[r2SCAN] low-density amorphous InGaZnO4 (4.75 g/cm³), Ga atom (bonded to 4 O at 1.84 to 1.90 Å), defect-free, melt-quenched sample 5 (remark: such values missed their lab check; a learned potential made the glass): NQCC C_Q for Ga-71 = 22.7 MHz, EFG asymmetry parameter η = 0.52